MACE-MPA-0 (machine-learned potential) gives Pt5 Sn1 (100) (C2/m) (8.3 Å film) a surface energy γ of 1.59 J/m2.
r2SCAN+rVV10 predicts that the H$_\text{i}^{0}$ defect in MnS$_2$ (manganese disulphide) (Pm) (24-atom cell) has a density of states within about 0.4 eV of the Fermi energy of 0.285 states/eV per atom, a DOS spin polarization near E$_F$ of 17.28 %, a net spin magnetization integrated over the cell of 0.796 Bohr magnetons and a max. atomic spin moment m$_s$ of 3.217 Bohr magnetons.
r2SCAN predicts that Pd substituting for Ag in ScAgZn2 (F-43m) (1 in 8) has a substitution energy of -1.07 eV.
rev-vdW-DF2 predicts that Mo1 N2 W2 Zr1 (110) (P4mm) (6.4 Å film) (remark: doubtful: it includes the strain energy of another functional's geometry) has a surface energy γ of 2.19 J/m2.
LDA predicts that Nb1 Ti2 Zn1 (P4/mmm) has a density of states within about 0.4 eV of the Fermi energy of 1.059 states/eV per atom.
r2SCAN predicts that Hf2 Ni1 Ti1 (110) (P4/mmm) (8.8 Å film) has an average nearest-neighbor distance ⟨d$_{NN}$⟩ of 2.617 Å, a z$_{max}$ − z$_{min}$ of the slab's atomic positions of 6.845 Å and a shortest interatomic contact of 2.500 Å.
mBEEF predicts that the (010) surface of SrO2 (C2/c) (3.8 Å film) has an IP of 4.92 eV.
r2SCAN gives WMo (Fd-3m) an atomic volume of 15.8 Å³ per atom.